Calculated properties

r2SCAN+rVV10 gives an antiparallel bilayer of GaSe-type AlSe on GaSe with its upper layer shifted 7/12 of the cell's long diagonal from AbbA AccA stacking (sites lettered from the bottom, anions in capitals, strained to a common lattice, AbbA BaaB is at 1/3) (remark: not checked against measurements) an E_rel vs. AbbA BaaB stacking of 9.33 meV per unit cell, an interlayer distance between facing atomic planes of 3.402 Å and an electrostatic potential step Δφ across the slab (vacuum above minus below) of 38.9 mV.

LDA gives a bilayer of GaSe-type GaInTe2 (Te-Ga-In-Te from the bottom) on GaSe-type GaInTe2 (Te-In-Ga-Te from the bottom) in AbbA AccA stacking (sites lettered from the bottom, anions in capitals) (remark: not checked against measurements) an E_rel vs. AbbA BaaB stacking of 89.96 meV per unit cell and an interlayer distance between facing atomic planes of 4.187 Å.

optB86b-vdW predicts that a bilayer of GaSe-type In2SeTe (Se-In-In-Te from the bottom) on GaSe-type In2SeTe (Te-In-In-Se from the bottom) in AbbA AccA stacking (sites lettered from the bottom, anions in capitals) (remark: not checked against measurements; sensitive to the choice of valence shells) has an E_rel vs. AbbA BaaB stacking of 104.29 meV per unit cell and an interlayer distance between facing atomic planes of 3.806 Å.

HSE06-D3(BJ) on r2SCAN+rVV10 geometries predicts that a bilayer of GaSe-type In2SSe (S-In-In-Se from the bottom) on InSe in AbbA CbbC stacking (sites lettered from the bottom, anions in capitals, strained to a common lattice) (remark: not checked against measurements; sensitive to the layer spacing, which this method didn't relax) has an E_rel vs. AbbA BaaB stacking of -7.22 meV per unit cell.

rev-vdW-DF2 predicts that a bilayer of GaSe-type In2SSe (S-In-In-Se from the bottom) in AbbA CbbC stacking (sites lettered from the bottom, anions in capitals) (remark: not checked against measurements; sensitive to the choice of valence shells) has an E_rel vs. AbbA BaaB stacking of -6.37 meV per unit cell and an interlayer distance between facing atomic planes of 2.922 Å.